Formula; Space group; System; Method; Calculated lowest direct band-gap energy E_dir [eV]; expt.
2H-SiC; P63mc; started as wurtzite; GGA-PBEsol; 3.841; SiC (cubic, F-43m): smallest direct gap 6.0 eV (300 K)
MgH2; Imma; started as C2/m; PBE0+D3(BJ); 4.775; -